DFT results

| formula | case | functional | remark | infrared intensity (per cell, field normal to the surface) [km/mol] |
|---|---|---|---|---|
| OH-terminated α-cristobalite SiO2(101) with 4.9 single Si-OH groups per nm² | band of the Ru-C stretch of CH bonded to two C and Ru (mixed with the skeletal bend at CH bonded to two C and Ru; one mode per cell) at the reacting site after the step Ru(chd)(CO)3 → Ru(chd)(CO)2* + CO (chd = 1,3-cyclohexadiene), 1.6 nm² supercell | r2SCAN+rVV10 | not checked against measurements; the product may have lower forms; less sure, as it couples to atoms that were held | 3.3 |